DFT results

| Compound | Space group | System | Theory | Remark | Result |
|---|---|---|---|---|---|
| IrNi₃ | Pmm2 | - | DFT-r2SCAN | - | Vzz(Ir) -4.62 ×10²¹ V/m²; asymmetry parameter η of the Ir EFG tensor 0.05; size of the Ir NMR quadrupolar coupling CQ 91.1 MHz; highest nuclear quadrupole resonance frequency of iridium 45.6 MHz |
| InLu₂ | P6₃/mmc | - | DFT-r2SCAN | - | Curie temperature 27 K; T_ord (mean field) 49 K; Curie-Weiss temperature θCW 43 K; spin-wave bandwidth 284 meV |
| ClH₂LuO₂ | P2₁/m | at 300 K | r²SCAN+rVV10 | - | ω at 90% κph accumulation (100 nm grains) 199 cm^-1 |
| α-PbO2-type SnO2 | Pbcn | S on O's site, in the growth that favours it most | r²SCAN with HSE06 band edges | further charges may be stable | charge-state +1 formation energy (EF at the VB maximum) 0.40 eV |